DFT results

Compound; System; Method; Remark; Energy of the heaped or upright form less the flat-lying form [eV]
monolayer MoTe2 with an adsorbed In_5 cluster; unreacted with the surface; r2SCAN+rVV10; this method missed its lab check; 0.12
a 5-atom Bi cluster on bare rutile TiO2(110); unreacted with the surface; PBEsol; "the same calculation in r2SCAN+rVV10 missed its lab check; depends on the slab's thickness"; -1.28
4-atom tin nucleus on the clean RuO2(110) surface; unreacted with the surface; PBEsol; "the same calculation in r2SCAN+rVV10 missed its lab check; the slab's magnetism may be an artefact; the heaped form may be barely stable, or a saddle"; 1.67
4-atom Pt cluster on the β-Si3N4(10-10) surface terminated by 4.5 NH2 and 4.5 NH per nm²; unreacted with the surface; r2SCAN+rVV10; "this method missed its lab check; rests on an intact structure that is metastable against reacting with the surface; the flat form isn't level"; 0.18